Computed values

Compound & Case & Functional & Breaking tantalum–fluorine bond distance [Å] & MBO(Ta–F) for the breaking bond & H···F separation in the nascent bond [Å] & Mayer bond order of the developing hydrogen–fluorine bond \\
\hline
the transition state of the gas-phase abstraction TaF5 + H → TaF4 + HF & doublet path & ωB97X-D3(BJ) & 2.11 & 0.52 & 1.27 & 0.36 \\